DFT results

(Al,Nb)-codoped HfO2 in the non-polar Pbcn phase, with Al on 12.5% and Nb on 12.5% of cation sites, σ = 0, single SQS configuration, Hf24Al4Nb4O64 by HSE06 on r²SCAN+rVV10 geometries (remark: not checked against measurements) → relative energy with respect to the ferroelectric Pca2_1 phase -52.2 meV per formula unit
the gas-phase dissociative ionization e⁻ + ZnH(NEt2) → ZnH + NEt2⁺ (rearranged) + 2 e⁻ by B2GP-PLYP-D3(BJ)//ωB97X-D3(BJ) (remark: not checked against measurements) → thermodynamic energy threshold E_thr at 0 K 8.17 eV